DFT results

H-terminated Si(100)-(2×1), one H per surface dimer atom, reaction Mo(CO)6 → Mo(CO)5* + CO, 1.18 nm² periodic slab, gas held at 10 Pa by transition-state theory on rev-vdW-DF2//r²SCAN+rVV10 (remark: this method missed its lab check on sticking probabilities) → Arrhenius activation energy E_a with the adsorbed state as initial state, T = 250 °C 1.40 eV, log10 of the first-order rate constant for reaction of the adsorbed species, in s⁻¹, at 250 °C 0.1, base-10 logarithm of the reverse rate coefficient in s⁻¹ at 250 °C 5.1, base-10 logarithm of the reactive sticking coefficient, 250 °C -14.1
adsorbed WOCl4 on clean NiAl(110), undissociated, 1.08 molecules/nm² by vdW-DF2 (remark: partly dissociated, with a bond stretched by over 18%) → closest bonding distance of adsorbate W to surface Ni 2.65 Å
reaction Ru(PhEt)* → Ru(cyclo[C(CH2CH2)CHCHCHCHCH])* + H* on Ru(10-15), PhEt: ethylbenzene by rev-vdW-DF2 (remark: this method puts whole depositions too far uphill) → ΔE of reaction with adsorbates at infinite separation -0.34 eV
chlorine interstitial (Cl_i) in amorphous In-Zn oxide with In:Zn = 1:2, at a site where it rests at charge -1 as a chloride ion, with Cl bonded to In at 2.64 Å, Zn at 2.82 Å, In at 2.89 Å, Fermi level at the conduction band minimum, against ½Cl2 by r2SCAN (remark: a learned potential made the glass; not checked against measurements; one site in one model) → formation energy of the defect in the -1 charge state -0.78 eV
InGaZnO4 in the amorphous state, O atom (bonded to 1 In, 1 Ga and 2 Zn; 3.34 Å from the defect) at an O vacancy (charge +2; the missing O was bonded to 2 In and 1 Ga; nearest metals Ga at 2.4 Å, In at 2.5 Å, In at 2.5 Å, Ga at 3.0 Å and Zn at 3.1 Å) by HSE06 on r²SCAN geometries (remark: such values missed their lab check; a learned potential made the glass) → ¹⁷O C_Q -2.08 MHz
non-crystalline In–Ga–Zn oxide with [In]:[Ga]:[Zn] = 4:2:3, O atom (neighbours Zn at 2.02 Å (which has 4 O), In at 2.04 Å (5 O), Zn at 2.11 Å (5 O), In at 2.12 Å (6 O)), quenched, defect-free, sample ID 1 by LAK ΔSCF on r²SCAN geometries (remark: not checked against measurements; a learned potential made the glass) → O 1s binding energy relative to the average for oxygen in the defect-free film -0.70 eV
the gas-phase dissociative ionization e⁻ + RuClBr → RuBr⁺ + Cl + 2 e⁻ by r²SCAN-D4//ωB97X-D3(BJ) (remark: not checked against measurements) → thermodynamic threshold (T = 0 K) 12.10 eV
non-crystalline In–Ga–Zn oxide with [In]:[Ga]:[Zn] = 1:3:6, Zn atom (with a share of the trapped electrons; neighbours O at 2.03, 2.03 and 2.05 Å; nearest metal Zn at 2.49 Å; 2.82 Å from the defect) at an O vacancy holding one H (charge -1; as H on metal; the missing O was bonded to 1 In and 2 Zn; nearest metals Zn at 1.8 Å, In at 2.1 Å, Zn at 2.8 Å, Zn at 2.8 Å and Zn at 3.0 Å) by r2SCAN (remark: a learned potential made the glass; it may ionize in a larger cell; metals trap two of the electrons, and in HSE06 such forms are almost never as stable as charge +1) → Δn_s in the atomic sphere relative to the same atom without the defect 0.08
pristine iridium (111) substrate, N atom (in C4H13NSi2; bonded to H and 2 Si, and to Ir of the surface) of reacted SiMe3(NHSiMe3) (split into C4H13NSi2 (on Ir) and 2 × CH3 (on Ir)), at a coverage of 0.98/nm² by PBEsol ΔSCF on r²SCAN+rVV10 geometries (remark: its lab check passed, but had no case like this; other products may be lower) → E_B(N 1s) (E_F = 0, calibrated to one experimental line) 398.15 eV
amorphous oxide of indium, tin and zinc, metal atomic ratio 1:1:1 by DD-PBE0 (remark: a learned potential made the glass; not checked against measurements; larger cells give narrower gaps) → theoretical E_g (incl. band tails) 2.83 eV
gas-phase electron-impact dissociative ionization Al(CF3)Cl2 + e⁻ → Al(CF3)Cl⁺ (rearranged) + Cl + 2e⁻ by CCSD(T)//ωB97X-D3(BJ) (remark: not checked against measurements) → thermodynamic threshold (T = 0 K) 11.34 eV
Kr–Cd pair (neutral atoms, isolated), most stable electronic state found, E = 0 for the dissociated atoms by scalar-relativistic LDA (remark: not checked against measurements) → interatomic potential at 2.2 Å 2.227 eV, interatomic potential at 2.4 Å 1.115 eV, interatomic potential at 2.6 Å 0.535 eV, interatomic potential at 2.8 Å 0.229 eV, interatomic potential at 3 Å 0.070 eV, interatomic potential at 3.25 Å -0.019 eV
amorphous carbon-doped silicon oxide (SiCOH) with a methyl/Si molar ratio of one third (represented by Si30C10O55H30), one HF molecule, static, min.-energy site, 1 cell, d(center–nearest atom) = 2.34 Å in pristine glass, min. contact d(H···O) = 1.63 Å by r²SCAN+rVV10 (remark: the glass is a bond-switching model) → net Bader charge on the molecule -0.05 e, molecular bond distance d_mol 0.958 Å, maximum atomic displacement of the glass 0.11 Å, glass strain energy 0.06 eV
gaseous SnO, name: tin monoxide by ωB97X-D3(BJ) → zero-point energy correction 0.056 eV, harmonic vibrational wavenumber 902 cm^-1
AlIr in Pm-3m, shear displacement of 1/2[11-1] across the (112) slip plane by RPBE on r²SCAN geometries (remark: not checked against measurements; the energy rises all the way to the end) → γ_us (normal relaxation only) 1446 mJ/m²
rhodium monosilicide in P2_13, isolated [110] wire in vacuum, 0.86 nm in diameter,, 30 atoms per unit cell, composition Rh15Si15 by RPBE on rescaled r²SCAN geometries (remark: functionals differ widely on its moments) → density of states at the Fermi level 0.534 states/(eV atom)